We ran r2SCAN+rVV10 on Mo(CO)6 adsorbed on a full inhibitor layer of pyrrole (bound by pyrrole → C4H4N* + ½ H2; 3.9 per nm²), less one molecule per cell, on pristine TiN(100) (1.78 nm² cell) (remark: the inhibitors move aside, over an unknown barrier) and found that its minimum O(molecule)–Ti(surface) distance is 2.32 Å, its h(Mo) of the precursor above the uppermost heavy atom of the unperturbed layer is 0.4 Å and its q_Bader of the adsorbed molecule is -0.09 e.

We ran HSE06-D3(BJ)//r2SCAN+rVV10 on the reaction O-[C3H9Si]* + Ir(MeCp)(chd) → O-Ir(chd)* + [C3H9Si]MeCp (Ir(MeCp)(chd) = (1,3-cyclohexadiene)(methylcyclopentadienyl)iridium) at a full inhibitor layer of (dimethylamino)trimethylsilane (bound by SiMe3(NMe2) + H* → SiC3H9* + C2H7N; 0.7 per nm²) on SiOCH, modeled as methylated amorphous SiO2 with 2.8 Si-CH3 and 1.4 OH per nm² (1.45 nm² cell) (remark: not checked against measurements; one patch of a glass that a learned potential made; the slab may have a lower form) and found that its adsorbed-product state energy with respect to the isolated reactants is 2.60 eV and its overall energy change of reaction from isolated reactants to isolated products is 2.74 eV.

We ran r2SCAN+rVV10 on the reaction Hf(OtBu)4 → C16H35HfO4* + H* (by C-H scission, on the surface's metal atoms; Hf(OtBu)4 = tetrakis(tert-butoxo)hafnium) on ruthenium (0001) surface with an ordered (2×2) oxygen adlayer in hcp hollows at 1/4 monolayer coverage (1.76 nm² cell) and found that its C–H separation at the saddle point for the bond that breaks is 1.58 Å and its minimum possible magnitude of the transition state's imaginary frequency is 964 cm^-1.

We ran transition-state theory on rev-vdW-DF2//r2SCAN+rVV10 on the reaction C2H5S2* → C2H5S* + S* at a full inhibitor layer of 1,2-ethanedithiol (bound by ethanedithiol → C2H5S2* + ½ H2; 3.4 per nm²) on W (110), bare (1.48 nm² cell) (remark: r2SCAN+rVV10 missed its lab check on layers' densities and losses; the products may lie far above their lowest places; with estimated vibrations) and found that its log10(k_−1/s⁻¹) for the reverse step at 250 °C is 4.0.